Simulation summary

zinc-blende AlAs [F-43m], vanadium (V, which isn't a vacancy) on Al's site, net spin 2 μB at charge 0 and 3 μB at charge -1
functional: HISS
remark: such values missed their lab check
Franck–Condon shift dFC in charge state 0, from the geometry of charge state -1: 0.24 eV
Huang–Rhys factor S for relaxation in charge state 0 from the geometry of charge state -1: 12
effective mode energy in charge state 0, one-dimensional 0/-1 configuration coordinate: 19 meV
Franck–Condon shift dFC in charge state -1, from the geometry of charge state 0: 0.23 eV
Huang–Rhys factor S for relaxation in charge state -1 from the geometry of charge state 0: 11
effective mode energy in charge state -1, one-dimensional 0/-1 configuration coordinate: 19 meV

W diffusing along the Σ11 (113)[11̄0] STGB of fcc Rh
functional: r²SCAN
remark: this method missed its lab check
segregation energy, E_seg, with respect to the most stable bulk site in Rh (negative for attraction): 0.00 eV

fluorinated monoclinic HfO2(-111), with 18.3 F per nm², one impact of a neutral 50 eV Ar atom, incident along the normal, aimed at a point 0.1 Å from the highest atom, which is F, on a line that passes 0.08 Å from F 1.8 Å above the top and 0.69 Å from Hf at the top, slab at 0 K, at the moment of the greatest force on the projectile
functional: r²SCAN
remark: not checked against measurements; one trajectory, not a mean
potential energy relative to the slab at rest and the projectile at infinity: 22.82 eV

amorphous indium zinc oxide with an atomic In:Zn ratio of 1:3, O atom (bonded to 4 Zn; 3.58 Å from the defect) at interstitial H (charge +1; as a hydroxyl; nearest metals Zn at 2.4 Å, Zn at 2.4 Å, Zn at 2.5 Å, Zn at 2.5 Å and In at 3.0 Å)
functional: HSE06 on r2SCAN geometries
remark: such values missed their lab check; a learned potential made the glass; includes a lasting rearrangement of the glass
¹⁷O quadrupolar coupling constant C_Q: -1.54 MHz

ordered In₀.₅Ga₀.₅As, In recoil, single 17.2 eV PKA trajectory in CuAu-ordered zinc blende, 144-atom cell, T = 0 K, struck atom bonded to 4 As, kick [-0.52 -0.3 1] at 24° from the nearest bond, line passing 1.1 Å from the As atom 2.4 Å ahead
functional: r2SCAN molecular dynamics
E_kin of the PKA at 73.37 fs: 3.36 eV
E_kin of the PKA at 115.82 fs: 0.77 eV
E_kin of the PKA at 167.99 fs: 0.48 eV
E_kin of the PKA at 250.49 fs: 0.31 eV
E_kin of the PKA at 377.99 fs: 0.77 eV
E_kin of the PKA at 557.99 fs: 0.95 eV

In-Ga-Zn oxide (amorphous, 2:1:3 metal atomic ratio), O atom (bonded to 1 In, 1 Ga and 2 Zn; 3.34 Å from the defect) at an O vacancy (charge +2; the missing O was bonded to 1 Ga and 3 Zn; nearest metals Zn at 2.2 Å, Ga at 2.2 Å, Zn at 2.2 Å, Zn at 2.6 Å and Ga at 3.2 Å)
functional: r²SCAN
remark: not checked against measurements; a learned potential made the glass; includes a lasting rearrangement of the glass; without the cell's charged background, about 0.2 eV higher per unit of positive charge; with the core hole its sign may differ
initial-state O 1s core-level binding energy shift relative to the O average in the defect-free film: 0.59 eV
initial-state O 1s core-level binding energy shift relative to the same atom in the defect-free structure: 0.01 eV

Ni3Sn4 [C2/m], averaged over orientations, single crystal with fully diffuse surfaces
functional: r2SCAN + spin-orbit coupling + a Boltzmann size-effect model
remark: not checked against measurements; its bulk resistivity comes from a calculation that missed its lab check
film resistivity ρ at t = 5 nm, T = 295 K: 32.6 μΩ cm
film resistivity ρ at t = 10 nm, T = 295 K: 24.5 μΩ cm
film resistivity ρ at t = 20 nm, T = 295 K: 20.1 μΩ cm
film resistivity ρ at t = 50 nm, T = 295 K: 17.5 μΩ cm

hexagonal ruthenium metal [P6₃/mmc], vacancy-mediated yttrium diffusion, Ru-site substitutional–vacancy pair, vacancy also on the Ru site
functional: r²SCAN
Bader charge on Y at the saddle point: 1.50 e
μ(Y) at the transition state: 0 μB
transition-state relaxation volume: 7.9 Å3
shortest Y–Ru separation in the transition-state geometry: 2.65 Å